| Compound | System | Method | Remark | Result |
|---|---|---|---|---|
| pristine Mo(110) | band of the antisymmetric C-H stretch of CH3 bonded to O (2 modes per cell) at the reacting site before the step OMe* → O* + CH3* (earlier: OMe is adsorbed alone), 1.1 nm² supercell | DFT (PBEsol) | such values missed their lab check in r2SCAN+rVV10 | harmonic wavenumber (intensity-weighted mean) 3028 cm-1 |
| Mo replacing Al near the interface of amorphous Al2O3 on a single MoS2 layer | 2.9 Å from interface 1 in a-Al2O3, coordinated by 4 O | HISS | one site in one model; one charge is only metastable; the glass itself may hold the carrier; the same calculation in HSE06 missed its lab check | transition level above valence band of monolayer MoS2 (+3/+2) -0.35 eV |